DFT results

| compound | space group | method | plasma frequency [eV] | rms Fermi velocity [×10⁵ m/s] | resistivity times mean free path [×10⁻¹⁶ Ω m²] | lowest plasma frequency [eV] | highest plasma frequency [eV] | resistivity times mean free path along best axis [×10⁻¹⁶ Ω m²] |
|---|---|---|---|---|---|---|---|---|
| Sr2Ag3In4Sn | P-4m2 | DFT-r2SCAN | 4.74 | 7.60 | 17.5 | 3.72 | 5.17 | 14.8 |
| CaBi3Se6 | P2_1/m | r2SCAN+rVV10 | 1.21 | 2.16 | 77.2 | 0.59 | 1.61 | 45.7 |